{"formula": "underdense amorphous InGaZnO₄ of density 5.53 g/cm³", "case": "In atom (bonded to 6 O; 3.24 Å from the defect) at interstitial H (charge -1; as a hydroxyl; nearest metals Zn at 2.4 Å, Zn at 2.5 Å, Zn at 2.7 Å, In at 3.2 Å and Ga at 3.3 Å)", "xc": "DFT (r2SCAN)", "remark": "such values missed their lab check, which had only other elements; a learned potential made the glass; it may ionize in a larger cell; metals trap two of the electrons, and in HSE06 such forms are almost never as stable as charge +1; includes a lasting rearrangement of the glass", "C_Q(¹¹⁵In) [MHz]": -145, "η_Q": 0.64}